Simulation summary

* Ti2HfO, (100)-cut slab, film thickness ~9 Å, plane indexed on the ordered lattice: PBEsol+DMFT maximum long-time d-shell magnetic moment in the paramagnetic phase 0.284 μB, largest instantaneous d-shell magnetic moment 1.604 μB, quasi-particle mass in units of the bare band mass 1.231
* monoclinic Ni3PdCo4 (space group No. 12): PBEsol+DMFT maximum long-time d-shell magnetic moment in the paramagnetic phase 1.171 μB, largest instantaneous d-shell magnetic moment 1.733 μB
* Ta2TiO6 (space group P42/mnm): PBEsol+DMFT maximum long-time d-shell magnetic moment in the paramagnetic phase 1.772 μB, largest instantaneous d-shell magnetic moment 1.998 μB
* MnNiSn (space group F-43m), (110) surface, 8.2 Å film: PBEsol+DMFT maximum long-time d-shell magnetic moment in the paramagnetic phase 3.881 μB, largest instantaneous d-shell magnetic moment 3.968 μB
* monoclinic AlVO3 (space group No. 11), (100)-oriented surface, film thickness 19.6 Å: PBEsol+DMFT (remark: not the ground state) maximum long-time d-shell magnetic moment in the paramagnetic phase 1.964 μB, largest instantaneous d-shell magnetic moment 2.198 μB
* tetragonal Rh4FeZrMg2 (space group No. 123): PBEsol+DMFT maximum long-time d-shell magnetic moment in the paramagnetic phase 2.977 μB, largest instantaneous d-shell magnetic moment 3.099 μB
* cubic FeBaO3 (space group No. 221): PBEsol+DMFT maximum long-time d-shell magnetic moment in the paramagnetic phase 3.807 μB, largest instantaneous d-shell magnetic moment 3.964 μB
* Ir2RhCo3 (space group P3m1), (11-20) surface, 3.9 Å film: PBEsol+DMFT maximum long-time d-shell magnetic moment in the paramagnetic phase 1.355 μB, largest instantaneous d-shell magnetic moment 1.816 μB, quasi-particle mass in units of the bare band mass 2.792
* monoclinic Sn2V2SSe7 (space group No. 8), P(Se) (site 5 of 7), 14.3% P substitution: PBEsol+DMFT maximum long-time d-shell magnetic moment in the paramagnetic phase 1.692 μB, largest instantaneous d-shell magnetic moment 2.303 μB
* rhombohedral Ni3Pd2 (space group No. 166): PBEsol+DMFT maximum long-time d-shell magnetic moment in the paramagnetic phase 0.566 μB, largest instantaneous d-shell magnetic moment 1.067 μB, quasi-particle mass in units of the bare band mass 2.796
* tetragonal Pt3Co (space group No. 139): PBEsol+DMFT maximum long-time d-shell magnetic moment in the paramagnetic phase 1.510 μB, largest instantaneous d-shell magnetic moment 1.872 μB
* La2Cu2O5 (space group C2/m), (100) surface, 6.1 Å film: PBEsol+DMFT (remark: doubtful: the run may have ended in a false, metastable or unconverged electronic or spin state) maximum long-time d-shell magnetic moment in the paramagnetic phase 0.546 μB, largest instantaneous d-shell magnetic moment 0.870 μB, quasi-particle mass in units of the bare band mass 5.439